Computed values

Formula  Space group  System  Functional  Result
hexagonal Zr  P6$_3$/mmc, #194  point defect La$_\text{Zr}$  r2SCAN meta-GGA  μ(La) 0 μB; relaxation volume ΔV$_{rel}$ 9.1 Å³; d$_{min}$(La-Zr) 3.27 Å
CCCHCC adsorbed on the AlCl-precovered (5.5 nm⁻²), Al/Co-terminated CoAl(110) surface  -  periodic surface cell of 0.91 square nanometres  rev-vdW-DF2  net Bader charge of the adsorbate -2.11 e; work function change upon adsorption, ΔΦ -0.22 eV; maximum harmonic vibrational wavenumber of the adsorbate 3028 cm⁻¹